| Crystal | System | Method | Remark | Ground-state Bader charge of N [e] | q<sub>Bader</sub>(N) with the core hole (hole charge included) [e] | Adsorbate Bader electron gain in the core-hole state (overstates charge transfer) | Spread of initial-state N 1s binding-energy shifts over like sites (maximum minus minimum) [eV] |
|---|---|---|---|---|---|---|---|
| a-SiO<sub>2</sub> with OH coverage of 4.1 nm⁻² | N atom (in C12H33HfN4; bonded to 2 C and Hf; one of 3 alike) of reacted Hf(NEtMe)4 (turned into C12H33HfN4 (with H from the slab, on O)), areal coverage of 0.69 per square nanometer | r²SCAN on r²SCAN+rVV10 geometries | one small patch, and a learned potential made the glass; the surface is metastable, as it has a lower form; other products may be lower | -1.30 | -1.20 | 0.08 | 0.21 |